DFT results

Crystal & Symmetry & Theory & B_0 [GPa] \\
\hline
Sc3Ag2Sn4 & C2/m, No. 12 & r2SCAN & 65 \\
CaZrN2 & R-3m, No. 166 & r2SCAN & 175 \\
BaRh2(SeO3)4 & P2/c & r2SCAN & 62 \\
ZrNiAu & I4mm, No. 107 & r2SCAN & 162 \\